DFT results

* Fe₂CoNiB₂ (space group Fmm2, orthorhombic): r2SCAN density of states within about 0.2 eV of the Fermi level 0.566 states/eV per atom, spin polarisation near the Fermi level -52.59 %, largest spin moment on one atom 2.296 μB
* HfNi₂Si₂ (100) surface (space group I4/mmm, tetragonal), 7.4 Å thin film: PBEsol density of states within about 0.2 eV of the Fermi level 0.824 states/eV per atom